Simulation summary

ordered Hg0.2Zn0.8S0.2Te0.8 (R3m, #160) by r2SCAN meta-GGA (remark: doubtful: the gap is so narrow that the bands may be inverted) -> electron effective mass 0.07 m₀
Hg3PbTe4 (P-43m, #215) by PET-MAD-S 1.6+D3(BJ) (machine-learned potential) (remark: without LO-TO splitting) -> maximum zone-center phonon frequency (no LO-TO splitting) 126 cm⁻¹
AlLuO3 (Imma, #74) by DFT (PBEsol) (remark: without LO-TO splitting) -> maximum zone-center phonon frequency (no LO-TO splitting) 757 cm⁻¹
CsHgSb (R3m) by PET-OMat-S (machine-learned potential) -> V/N 44.8 Å³/atom
Ag3HF2 (P-3m1) by DFT-LDA -> lowest zone-centre optic mode frequency (negative when imaginary) 40.61 cm⁻¹
CsRbLiInH6 (P3m1), +0.8% biaxial strain in the (0001) plane by r2SCAN meta-GGA -> energy difference ΔE with respect to the unstrained lattice 0.313 meV per atom, ⟨σ_∥⟩ (tension positive) 0.359 GPa
ZnSrSi2N4 (I-4, #82) by HSE06+BSE -> index of refraction n at a wavelength of 589 nm accounting for electron-hole attraction 2.407
Hg2Mg4Te3S3 (P1, #1) by LAK (remark: doubtful: it includes the strain energy of another functional's geometry) -> enthalpy of formation -0.84 eV per atom